Relaxed structures from a DFT study of As on Ge's site next to N on Ge's site in Ge (Fd-3m)

They can include metastable forms and reference structures, such as a clean host or a free molecule. Learned potentials proposed many of the starting structures, and made any amorphous part.

A periodic cell (AsGe254N), relaxed in HSE06:
256
Lattice="-11.372 11.372 11.372 11.372 -11.372 11.372 11.372 11.372 -11.372" pbc="T T T"
Ge 14.211 8.511 -8.511
Ge 11.37 11.367 -8.529
Ge 12.794 7.077 -7.077
Ge 9.945 9.947 -7.107
Ge 7.148 12.837 -7.066
Ge 8.529 5.686 -5.685
Ge 11.369 8.519 -5.682
Ge 8.543 11.372 -5.671
Ge 5.703 14.233 -5.653
Ge 14.213 5.635 -5.638
Ge 7.118 4.262 -4.258
Ge 18.477 4.262 -4.263
Ge 9.959 7.09 -4.256
Ge 7.107 9.947 -4.269
Ge 12.794 9.945 -4.264
Ge 4.264 12.794 -4.264
Ge 12.81 4.181 -4.179
Ge 15.639 7.089 -4.25
Ge 5.689 5.691 -2.854
Ge 8.544 2.834 -2.835
Ge 19.871 2.837 -2.823
Ge 11.386 5.662 -2.829
Ge 17.051 5.657 -2.823
Ge 8.533 8.519 -2.845
Ge 14.216 8.522 -2.842
Ge 5.685 11.367 -2.844
Ge 8.53 14.206 -2.834
Ge 5.677 17.06 -2.834
Ge 7.109 1.421 -1.419
Ge 18.435 1.431 -1.374
Ge 10.036 4.181 -1.405
Ge 15.646 4.22 -1.374
Ge 4.266 4.27 -1.43
Ge 7.137 7.077 -1.421
Ge 12.8 7.099 -1.415
Ge 4.271 9.941 -1.422
Ge 9.951 9.945 -1.421
Ge 7.104 12.786 -1.419
Ge 4.256 15.634 -1.419
Ge 2.839 0.003 0.003
Ge 19.889 0.005 0.005
Ge 11.49 2.703 0.018
Ge 5.686 2.846 -0.002
Ge 8.577 5.635 -0.002
Ge 2.844 5.687 -0.005
Ge 14.22 5.674 0.005
Ge 0.007 8.537 -0.004
Ge 5.704 8.511 -0.003
Ge 11.373 8.522 0.002
Ge 2.845 11.375 -0.003
Ge 8.529 11.367 0.002
Ge 5.685 14.215 0
Ge 2.837 17.059 0.002
Ge 17.085 2.871 0.11
Ge 7.109 -1.419 1.421
Ge 18.435 -1.374 1.431
Ge -1.422 1.422 1.422
Ge 4.265 1.422 1.422
Ge 9.945 1.421 1.421
As 15.594 1.379 1.379
Ge 12.841 4.22 1.431
Ge 1.423 4.262 1.414
Ge 7.11 4.264 1.422
Ge -1.411 7.119 1.42
Ge 4.267 7.106 1.419
Ge 9.965 7.089 1.425
Ge 7.112 9.942 1.424
Ge 1.426 9.956 1.42
Ge 12.783 9.951 1.429
Ge 4.265 12.794 1.422
Ge 9.948 12.791 1.425
Ge 1.412 15.642 1.424
Ge 4.261 18.478 1.425
Ge 1.421 21.313 1.429
Ge 11.49 0.018 2.703
Ge 8.544 -2.835 2.834
Ge 19.871 -2.823 2.837
Ge 5.686 -0.002 2.846
Ge 2.842 2.843 2.842
Ge 8.526 2.843 2.843
Ge 0.009 5.688 2.834
Ge 5.688 5.69 2.846
Ge 11.392 5.657 2.837
Ge 2.849 8.532 2.839
Ge 8.534 8.518 2.847
Ge 14.209 8.528 2.843
Ge 0.003 11.378 2.839
Ge 5.688 11.37 2.843
Ge -2.84 14.217 2.846
Ge 2.84 14.218 2.843
Ge -0.012 17.063 2.847
Ge 17.086 0.11 2.871
Ge -2.81 2.861 2.86
Ge 14.324 2.871 2.871
Ge 11.353 11.369 2.861
Ge 12.81 -4.178 4.181
Ge 10.036 -1.405 4.181
Ge 15.646 -1.374 4.22
Ge 12.84 1.431 4.22
Ge 7.118 -4.258 4.262
Ge 18.477 -4.263 4.262
Ge 4.266 -1.43 4.269
Ge 1.423 1.414 4.261
Ge 7.11 1.423 4.264
Ge -1.398 4.275 4.275
Ge 4.266 4.264 4.264
Ge 9.952 4.262 4.262
Ge 15.68 4.305 4.305
Ge -4.254 7.131 4.275
Ge 1.427 7.103 4.252
Ge 7.104 7.114 4.275
Ge 12.789 7.103 4.265
Ge -1.427 9.957 4.252
Ge 4.264 9.953 4.267
Ge 9.919 9.951 4.295
Ge -4.265 12.796 4.264
Ge 1.423 12.793 4.267
Ge 7.107 12.795 4.268
Ge -1.416 15.634 4.275
Ge 4.265 15.636 4.268
Ge 8.577 -0.001 5.635
Ge 8.529 -5.685 5.686
Ge 5.689 -2.854 5.691
Ge 11.386 -2.829 5.662
Ge 17.051 -2.823 5.657
Ge 2.844 -0.005 5.687
Ge 14.22 0.005 5.674
Ge 0.009 2.834 5.687
Ge 5.687 2.846 5.69
Ge 11.392 2.837 5.657
Ge -2.844 5.685 5.685
Ge 2.84 5.685 5.685
Ge 8.528 5.687 5.687
Ge 14.214 5.701 5.701
Ge -0.018 8.511 5.654
Ge 5.677 8.537 5.702
Ge 11.361 8.527 5.69
Ge -2.845 11.369 5.685
Ge 2.834 11.364 5.69
Ge 8.478 11.371 5.734
Ge -5.683 14.217 5.69
Ge 0.008 14.206 5.702
Ge 5.685 14.215 5.684
Ge 12.794 -7.077 7.077
Ge 9.959 -4.256 7.09
Ge 15.639 -4.25 7.089
Ge 7.137 -1.421 7.077
Ge 12.8 -1.415 7.099
Ge -1.411 1.42 7.118
Ge 4.267 1.419 7.106
Ge 9.965 1.425 7.089
Ge -4.254 4.275 7.131
Ge 1.427 4.252 7.103
Ge 7.105 4.275 7.114
Ge 12.789 4.265 7.103
Ge -7.109 7.119 7.118
Ge -1.428 7.102 7.102
Ge 4.257 7.109 7.109
Ge 9.932 7.116 7.116
Ge 1.391 9.92 7.073
Ge -4.278 9.957 7.103
Ge 12.787 9.951 7.108
Ge -1.42 12.786 7.109
Ge 4.263 12.793 7.102
Ge 9.931 12.797 7.122
Ge 7.023 9.967 7.193
Ge 14.211 -8.511 8.511
Ge 11.369 -5.681 8.519
Ge 8.533 -2.845 8.519
Ge 14.216 -2.841 8.522
Ge 0.007 -0.004 8.537
Ge 5.704 -0.003 8.511
Ge 11.373 0.002 8.522
Ge 2.849 2.839 8.532
Ge 8.534 2.847 8.518
Ge 14.209 2.843 8.528
Ge -0.018 5.654 8.511
Ge 5.677 5.702 8.537
Ge 11.361 5.691 8.527
Ge -8.534 8.537 8.537
Ge -2.876 8.511 8.511
Ge 2.791 8.508 8.508
Ge 8.505 8.543 8.543
Ge -0.021 11.321 8.508
Ge -5.69 11.378 8.532
Ge 11.365 11.374 8.531
Ge 5.546 11.39 8.647
Ge 2.86 14.075 8.647
Ge 9.945 -7.107 9.947
Ge 7.107 -4.269 9.947
Ge 12.794 -4.263 9.945
Ge 4.271 -1.421 9.941
Ge 9.951 -1.421 9.945
Ge 7.112 1.424 9.942
Ge 1.39 7.074 9.92
Ge -1.456 9.92 9.92
Ge 1.426 1.42 9.956
Ge 12.783 1.429 9.95
Ge -1.427 4.252 9.956
Ge 4.264 4.267 9.953
Ge 9.919 4.295 9.951
Ge -4.278 7.103 9.956
Ge 12.787 7.109 9.951
Ge 7.023 7.194 9.967
Ge -7.109 9.956 9.956
Ge 9.941 9.957 9.957
Ge 3.897 10.063 10.063
Ge 1.533 12.427 10.063
N 2.387 10.917 10.917
Ge -0.021 8.508 11.321
Ge 11.37 -8.529 11.367
Ge 8.543 -5.671 11.371
Ge 5.685 -2.844 11.367
Ge 2.845 -0.003 11.375
Ge 8.529 0.002 11.367
Ge 0.003 2.839 11.378
Ge 5.688 2.843 11.37
Ge 11.353 2.862 11.369
Ge -2.845 5.685 11.369
Ge 2.834 5.69 11.364
Ge 8.478 5.735 11.37
Ge -5.69 8.532 11.378
Ge 11.365 8.531 11.374
Ge 5.545 8.647 11.39
Ge -2.839 11.364 11.364
Ge 1.533 10.063 12.427
Ge 7.148 -7.066 12.837
Ge 4.264 -4.264 12.794
Ge 7.104 -1.419 12.786
Ge 4.265 1.422 12.794
Ge 9.948 1.425 12.791
Ge -4.265 4.264 12.795
Ge 1.423 4.267 12.793
Ge 7.107 4.268 12.794
Ge -1.42 7.109 12.786
Ge 4.263 7.102 12.793
Ge 9.931 7.122 12.797
Ge 2.86 8.647 14.075
Ge 5.703 -5.653 14.232
Ge 8.53 -2.833 14.206
Ge 5.685 0 14.215
Ge -2.84 2.846 14.217
Ge 2.84 2.843 14.218
Ge -5.683 5.69 14.217
Ge 0.008 5.702 14.206
Ge 5.685 5.684 14.215
Ge 4.256 -1.419 15.633
Ge 1.412 1.424 15.641
Ge -1.416 4.276 15.634
Ge 4.265 4.268 15.636
Ge 2.841 5.735 17.007
Ge 5.677 -2.833 17.059
Ge 2.837 0.002 17.059
Ge -0.012 2.847 17.063
Ge 4.261 1.425 18.478
Ge 1.421 1.429 21.313

A periodic cell (AsGe254N), relaxed in r2SCAN:
256
Lattice="-11.3521 11.3521 11.3521 11.3521 -11.3521 11.3521 11.3521 11.3521 -11.3521" pbc="T T T"
Ge 14.187 8.496 -8.496
Ge 11.35 11.347 -8.514
Ge 12.771 7.066 -7.066
Ge 9.928 9.929 -7.095
Ge 7.133 12.813 -7.056
Ge 8.514 5.676 -5.675
Ge 11.349 8.505 -5.672
Ge 8.527 11.352 -5.662
Ge 5.692 14.207 -5.644
Ge 7.104 4.255 -4.251
Ge 18.444 4.255 -4.256
Ge 7.094 9.929 -4.262
Ge 12.771 9.928 -4.256
Ge 4.256 12.771 -4.256
Ge 12.786 4.176 -4.174
Ge 9.94 7.078 -4.249
Ge 15.611 7.077 -4.242
Ge 8.528 2.83 -2.83
Ge 19.838 2.832 -2.818
Ge 17.022 5.648 -2.818
Ge 5.679 5.681 -2.849
Ge 11.365 5.653 -2.824
Ge 8.518 8.505 -2.84
Ge 14.191 8.507 -2.836
Ge 5.675 11.347 -2.839
Ge 8.514 14.181 -2.829
Ge 5.667 17.029 -2.829
Ge 7.097 1.419 -1.416
Ge 18.404 1.429 -1.374
Ge 10.016 4.176 -1.403
Ge 15.618 4.215 -1.374
Ge 4.258 4.262 -1.427
Ge 7.124 7.066 -1.419
Ge 12.777 7.087 -1.413
Ge 4.263 9.923 -1.419
Ge 9.933 9.928 -1.418
Ge 7.091 12.764 -1.417
Ge 4.249 15.606 -1.417
Ge 2.834 0.003 0.003
Ge 19.854 0.005 0.005
Ge 11.466 2.703 0.018
Ge 5.675 2.841 -0.002
Ge 8.56 5.627 -0.001
Ge 2.839 5.677 -0.005
Ge 14.194 5.664 0.005
Ge 0.007 8.521 -0.004
Ge 5.693 8.497 -0.003
Ge 11.353 8.507 0.002
Ge 8.514 11.347 0.002
Ge 2.84 11.355 -0.003
Ge 5.674 14.189 0
Ge 2.832 17.029 0.002
Ge 17.054 2.865 0.105
Ge 7.097 -1.417 1.419
Ge 18.404 -1.374 1.429
Ge -1.419 1.419 1.419
Ge 4.257 1.419 1.42
Ge 9.927 1.419 1.419
As 15.559 1.369 1.37
Ge 12.816 4.215 1.429
Ge 1.42 4.254 1.412
Ge 7.097 4.257 1.42
Ge -1.409 7.105 1.418
Ge 4.259 7.094 1.417
Ge 9.947 7.077 1.422
Ge 1.423 9.938 1.418
Ge 7.099 9.924 1.421
Ge 12.761 9.933 1.426
Ge 4.257 12.772 1.42
Ge 9.931 12.768 1.422
Ge 1.41 15.614 1.421
Ge 7.093 15.608 1.421
Ge 4.254 18.446 1.422
Ge 1.418 21.276 1.426
Ge 11.466 0.018 2.703
Ge 8.528 -2.83 2.83
Ge 19.838 -2.819 2.832
Ge 5.675 -0.002 2.841
Ge 2.837 2.837 2.837
Ge 8.51 2.838 2.838
Ge 11.371 5.648 2.832
Ge 0.008 5.677 2.829
Ge 5.677 5.68 2.841
Ge 2.843 8.517 2.835
Ge 8.518 8.503 2.842
Ge 14.184 8.513 2.838
Ge 5.678 11.35 2.838
Ge 0.002 11.358 2.835
Ge -2.835 14.192 2.841
Ge 2.835 14.193 2.838
Ge -0.012 17.033 2.842
Ge 17.054 0.105 2.865
Ge -2.807 2.855 2.855
Ge 14.294 2.865 2.865
Ge 11.334 11.349 2.856
Ge 12.786 -4.174 4.176
Ge 10.016 -1.404 4.176
Ge 15.618 -1.374 4.215
Ge 12.816 1.429 4.215
Ge 1.424 7.09 4.245
Ge -1.424 9.939 4.245
Ge 7.105 -4.251 4.255
Ge 18.444 -4.256 4.255
Ge 4.258 -1.428 4.262
Ge 1.42 1.411 4.254
Ge 7.097 1.42 4.257
Ge -1.397 4.267 4.267
Ge 4.258 4.256 4.256
Ge 9.933 4.254 4.255
Ge 15.651 4.296 4.296
Ge -4.248 7.118 4.267
Ge 7.092 7.101 4.267
Ge 12.767 7.09 4.257
Ge 4.256 9.935 4.26
Ge 9.903 9.933 4.286
Ge 1.421 12.771 4.26
Ge 7.094 12.772 4.26
Ge -1.414 15.607 4.267
Ge 4.257 15.609 4.26
Ge 17.022 -2.819 5.648
Ge 8.56 -0.001 5.627
Ge 11.371 2.832 5.648
Ge -0.018 8.497 5.645
Ge 8.514 -5.675 5.676
Ge 5.679 -2.849 5.681
Ge 11.365 -2.825 5.653
Ge 2.839 -0.005 5.677
Ge 14.194 0.005 5.665
Ge 0.008 2.829 5.677
Ge 5.677 2.841 5.68
Ge -2.84 5.675 5.675
Ge 2.834 5.674 5.674
Ge 8.513 5.677 5.677
Ge 14.189 5.69 5.69
Ge 5.667 8.522 5.691
Ge 11.342 8.512 5.681
Ge -2.841 11.349 5.674
Ge 2.829 11.344 5.68
Ge 8.464 11.351 5.723
Ge -5.674 14.192 5.68
Ge 0.007 14.182 5.691
Ge 5.675 14.19 5.673
Ge 2.836 16.979 5.723
Ge 12.771 -7.066 7.066
Ge 9.94 -4.249 7.078
Ge 15.611 -4.243 7.077
Ge 7.124 -1.419 7.066
Ge 12.777 -1.413 7.087
Ge -1.409 1.417 7.106
Ge 4.259 1.416 7.094
Ge 9.947 1.422 7.077
Ge 1.424 4.244 7.091
Ge -4.248 4.267 7.118
Ge 7.092 4.267 7.101
Ge 12.767 4.257 7.091
Ge -7.097 7.105 7.106
Ge -1.426 7.089 7.089
Ge 4.25 7.095 7.095
Ge 9.915 7.103 7.103
Ge -4.27 9.939 7.091
Ge 1.388 9.903 7.062
Ge 12.765 9.934 7.096
Ge -1.42 12.765 7.095
Ge 4.256 12.771 7.09
Ge 9.914 12.774 7.11
Ge 7.013 9.948 7.178
Ge 14.187 -8.496 8.497
Ge 11.349 -5.672 8.505
Ge 8.518 -2.84 8.505
Ge 14.191 -2.837 8.508
Ge 0.007 -0.004 8.522
Ge 5.693 -0.003 8.497
Ge 11.353 0.002 8.508
Ge 2.843 2.834 8.517
Ge 8.518 2.842 8.503
Ge 14.184 2.838 8.513
Ge -0.018 5.644 8.497
Ge 5.667 5.691 8.522
Ge 11.342 5.68 8.512
Ge -8.519 8.521 8.522
Ge -2.87 8.497 8.497
Ge 2.787 8.492 8.492
Ge 8.491 8.528 8.528
Ge -0.023 11.302 8.492
Ge -5.68 11.358 8.517
Ge 11.345 11.354 8.516
Ge 5.54 11.37 8.629
Ge 2.855 14.055 8.629
Ge 9.928 -7.095 9.93
Ge 7.094 -4.262 9.93
Ge 12.771 -4.256 9.928
Ge 4.263 -1.419 9.924
Ge 9.933 -1.419 9.928
Ge 1.423 1.418 9.938
Ge 7.099 1.421 9.925
Ge 12.761 1.426 9.933
Ge -1.424 4.244 9.939
Ge 4.256 4.259 9.936
Ge 9.903 4.286 9.934
Ge -4.27 7.09 9.939
Ge 1.388 7.062 9.903
Ge 12.765 7.096 9.934
Ge 7.013 7.178 9.949
Ge -7.097 9.938 9.938
Ge -1.453 9.903 9.903
Ge 9.924 9.939 9.939
Ge 3.898 10.041 10.041
Ge 1.526 12.413 10.041
N 2.369 10.883 10.883
Ge 11.35 -8.514 11.347
Ge 5.675 -2.839 11.347
Ge 8.514 0.002 11.347
Ge 11.334 2.856 11.349
Ge -2.841 5.674 11.349
Ge 2.829 5.68 11.344
Ge -0.023 8.492 11.302
Ge -2.835 11.344 11.344
Ge 8.527 -5.662 11.352
Ge 2.84 -0.003 11.355
Ge 0.002 2.834 11.358
Ge 5.678 2.838 11.35
Ge 8.464 5.723 11.351
Ge -5.68 8.517 11.358
Ge 11.345 8.515 11.354
Ge 5.54 8.628 11.37
Ge 1.526 10.041 12.413
Ge 7.133 -7.056 12.814
Ge 4.256 -4.257 12.771
Ge 7.091 -1.417 12.764
Ge 4.257 1.42 12.772
Ge 9.931 1.422 12.769
Ge 1.421 4.259 12.771
Ge 7.094 4.26 12.772
Ge -1.42 7.095 12.765
Ge 4.256 7.09 12.771
Ge 9.914 7.109 12.774
Ge 2.855 8.628 14.055
Ge 5.692 -5.644 14.207
Ge 8.514 -2.829 14.182
Ge 5.674 -0.001 14.189
Ge -2.835 2.841 14.192
Ge 2.835 2.838 14.193
Ge -5.674 5.68 14.192
Ge 0.007 5.691 14.182
Ge 5.675 5.673 14.19
Ge 4.249 -1.417 15.606
Ge 1.41 1.421 15.614
Ge 7.093 1.421 15.608
Ge -1.414 4.267 15.607
Ge 4.257 4.26 15.609
Ge 5.667 -2.829 17.029
Ge 2.832 0.002 17.029
Ge -0.012 2.842 17.033
Ge 2.836 5.723 16.979
Ge 4.254 1.422 18.446
Ge 1.418 1.426 21.276
